DFT results

Crystal, Case, Functional, Remark, Arrhenius activation energy of molecular desorption (250 °C) [eV], Log10 of the rate constant of molecular desorption in s⁻¹ (150 °C), Log10 of the rate constant of molecular desorption in s⁻¹ (250 °C), Log10 of the rate constant of molecular desorption in s⁻¹ (350 °C)
amorphous SiO₂ with 4.1 OH/nm², "AlCl3 adsorbed on a full inhibitor layer of (dimethylamino)trimethylsilane (bound by SiMe3(NMe2) + H* → SiC3H9* + C2H7N; 2.8 per nm²), less one molecule per cell,, slab cell with a surface area of 1.45 nm²", transition-state theory on HSE06-D3(BJ)//r2SCAN+rVV10, not checked against measurements; one patch of a glass that a learned potential made; the slab has a lower form; with estimated vibrations, 1.56, -0.4, 3.1, 5.5